Computed values

DFT-r2SCAN gives ScTaW2C4 (Pnma, #62) a minimum plasma energy ħω_p over all directions of 1.09 eV, a largest principal plasma frequency of 1.73 eV, a plasma frequency ω_p along a of 1.09 eV, an intraband plasma frequency for b-axis polarisation of 1.73 eV, a plasma energy along the c direction of 1.68 eV and a root-mean-square band velocity at E_F of 3.17 10⁵ m/s.